{"formula": "uncovered (111) face of copper", "case": "surface Cu atom (bonded to 9 Cu, and to W of the adsorbate; level with the adsorbate-free surface's top heavy atom; one of 2 alike) beside the adsorbed product of the step W(CO)6 → W(CO)5* + CO*, coverage 1.14 per nm²", "xc": "r2SCAN ΔSCF on r2SCAN+rVV10 geometries", "remark": "its lab check passed, but had no case like this; the product may have lower forms", "core-level Cu 2p3/2 binding energy (from the Fermi level, calibrated to one measured line) [eV]": 932.75, "core-level Cu 2p3/2 binding-energy shift (relative to the substrate's own line) [eV]": -0.05, "initial-state part of the Cu 2p3/2 shift (relative to the substrate's own line) [eV]": -0.05, "final-state (screening) part of the Cu 2p3/2 shift (relative to the substrate's own line) [eV]": 0.00}